First-principles data

Sr2CaTeO6 in P21/c was studied in HSE06 hybrid DFT, where its net magnetization equals 0.00 μ_B/atom.
Within HSE06 hybrid DFT, Ba2MgB2O6 in R-3m, #166 is found to have a formation enthalpy of -2.87 eV atom⁻¹.